According to DFT (LDA), ordered Ti0.5Zr0.5O2 (space group Cmmm) (remark: doubtful: it includes the strain energy of another functional's geometry) has a formation energy of -3.5 eV per atom. As measured, ZrTiO4 (Pbcn) has a formation enthalpy of -2024.1 kJ/mol (298 K).
At the DFT-r2SCAN level, ReMoO6 (space group P2/m) shows a formation energy of -1.9 eV per atom.
According to DFT-PBEsol, Zr2GeSiTe8 (space group Pmmm) has a formation energy of -0.2 eV per atom.
According to DFT (LDA), MgCdZn4O6 (space group R3) has a formation energy of -1.8 eV per atom.